Computed values

A Cl atom (in Cl3Si; bonded to Si; one of 6 alike) of the adsorbed product of the step Si2Cl6 → SiCl3* + SiCl3* (SiCl3 = trichlorosilyl) on clean GaAs(110) slab (coverage 0.74 per nm²) was studied in PBEsol ΔSCF on r2SCAN+rVV10 geometries (remark: not checked against measurements; the product may have lower forms), where its Cl 2p3/2 core-level shift (CLS) from the line of Cl bound to Si in gas-phase Si₂Cl₆ equals -2.17 eV.
Within RPBE ΔSCF on r2SCAN+rVV10 geometries, a Cl atom (in BCl2; bonded to B, and to 3 Ta of the surface) of the adsorbed product of the step BCl3 → BCl2* + Cl* on adsorbate-free Ta (110) facet (coverage 0.81 per nm²) (remark: not checked against measurements; the product may have lower forms) is found to have a BE(Cl 2p3/2) + Φ(adsorbate-free surface) − BE(Cl 2p3/2, Cl bonded to B in BCl₃ gas) of -1.93 eV.
A Cl atom (in Cl2HSi; bonded to Si; one of 2 alike) of reacted SiH2Cl2 (split into Cl2H2OSi (with OH from the slab, with no bond to the surface) and H (on Ge)) on Ge(100)-(2×1) with one OH and one H coadsorbed on each dimer in a non-alternating arrangement along the row (coverage 0.78 per nm²) was studied in PBEsol ΔSCF on r2SCAN+rVV10 geometries (remark: not checked against measurements; other products may be lower), where its Cl 2p3/2 core-level shift (CLS) from the line of Cl bound to Si in gas-phase SiH₂Cl₂ equals -1.60 eV.
Within r2SCAN ΔSCF on r2SCAN+rVV10 geometries, a Cl atom (bonded to Ta; Cl-Ta 2.32 Å; one of 4 alike) of intact adsorbed TaCl5 on α-cristobalite SiO2(101) with 4.9 F per nm² (coverage 0.61 per nm²) (remark: not checked against measurements) is found to have a Cl 2p3/2 core-level shift vs. the mean of the 5 Cl atoms bonded to Ta in gas-phase TaCl₅ of -0.90 eV, a ΔE_IS(Cl 2p3/2) relative to Cl bonded to Ta in gaseous TaCl₅, averaged over 5 such Cl atoms of -0.29 eV and a final-state (screening) contribution to the Cl 2p3/2 binding-energy shift relative to Cl bonded to Ta in gaseous TaCl₅, averaged over 5 such atoms of -0.61 eV.
A Cl atom (in Cl2Ti; bonded to Ti, and to 2 Zn of the surface) of the adsorbed product of the step TiCl3* → TiCl2* + Cl* (earlier: TiCl4 dissociates at its bond to Cl) on clean wz-ZnO(101̄0) surface (coverage 0.75 per nm²) was studied in PBEsol ΔSCF on r2SCAN+rVV10 geometries (remark: not checked against measurements; the product may have lower forms), where its Cl 2p3/2 core-level shift (CLS) from the line of Cl bound to Ti in gas-phase TiCl₄ equals -1.42 eV.
Within r2SCAN ΔSCF on r2SCAN+rVV10 geometries, a Cl atom (in CH3ClSi; bonded to Si, and to Ru of the surface) of reacted SiMeCl3 (split into CH3ClSi (on O and Ru) and 2 × Cl (on Ru)) on O(2×2)/Ru(0001) surface with hcp-site O at 1/4 ML coverage (coverage 0.99 per nm²) (remark: not checked against measurements; other products may be lower) is found to have a core-level Cl 2p3/2 binding-energy shift (relative to Cl bonded to Si in gaseous SiMeCl3, after adding the adsorbate-free surface's work function) of -2.32 eV, an initial-state part of the Cl 2p3/2 shift (relative to Cl bonded to Si in gaseous SiMeCl3, after adding the adsorbate-free surface's work function) of 0.56 eV and a final-state (screening) part of the Cl 2p3/2 shift (relative to Cl bonded to Si in gaseous SiMeCl3, after adding the adsorbate-free surface's work function) of -2.88 eV.
A Cl atom (bonded to Si, and to Si of the surface) of intact adsorbed SiMe3Cl on bare β-Si₃N₄ (101̄0) surface (coverage 0.76 per nm²) was studied in PBEsol ΔSCF on r2SCAN+rVV10 geometries (remark: not checked against measurements; at best metastable, as a reacted form is lower), where its Cl 2p3/2 binding energy shift relative to Cl bonded to Si in gas-phase trimethylchlorosilane equals 1.53 eV.
Within HSE06 ΔSCF on r2SCAN+rVV10 geometries, a Cl atom (bonded to B, and to Al of the surface; one of 2 alike) of intact adsorbed BCl3 on F-covered AlN(0001) (3 F per 4 topmost Al) (coverage 1.00 per nm²) (remark: not checked against measurements; the slab has an unscreened polarization field; a bond of the surface opens) is found to have a Cl 2p3/2 core-level shift (CLS) from the line of Cl bound to B in gas-phase BCl₃ of -0.26 eV.
Within HSE06 ΔSCF on r2SCAN+rVV10 geometries, a Cl atom (bonded to Ti) of intact adsorbed TiCl4 on bare anatase TiO2(101) (coverage 0.86 per nm²) (remark: not checked against measurements) is found to have a Cl 2p3/2 core-level shift (CLS) from the line of Cl bound to Ti in gas-phase TiCl₄ of -2.61 eV.
A Cl atom (bonded to Ti of the surface; one of 2 alike) of the adsorbed product of the step TiCl3* → TiCl2* + Cl* (earlier: TiCl4 dissociates at its bond to Cl) on bare TiN(100) (coverage 0.86 per nm²) was studied in PBEsol ΔSCF on r2SCAN+rVV10 geometries (remark: not checked against measurements; the product may have lower forms), where its BE(Cl 2p3/2) + Φ(adsorbate-free surface) − BE(Cl 2p3/2, Cl bonded to Ti in TiCl₄ gas) equals -5.21 eV.
Within RPBE ΔSCF on r2SCAN+rVV10 geometries, a Cl atom (bonded to Mo, and to Si and Co of the surface) of intact adsorbed MoOCl4 on adsorbate-free (111) surface of CoSi₂ with Si/Co/Si as its top three atomic layers (coverage 0.91 per nm²) (remark: not checked against measurements; partly dissociated, with a bond stretched by over 18%; at best metastable, as a reacted form is lower) is found to have a BE(Cl 2p3/2) + Φ(adsorbate-free surface) − BE(Cl 2p3/2, Cl bonded to Mo in MoOCl₄ gas) of -2.04 eV.
A Cl atom (bonded to 3 Co of the surface; one of 3 alike) of reacted PCl3 (split into P (on Co) and 3 × Cl (on Co)) on adsorbate-free Co (0001) facet (coverage 1.19 per nm²) was studied in RPBE ΔSCF on r2SCAN+rVV10 geometries (remark: not checked against measurements; other products may be lower), where its BE(Cl 2p3/2) + Φ(adsorbate-free surface) − BE(Cl 2p3/2, Cl bonded to P in PCl₃ gas) equals -2.91 eV.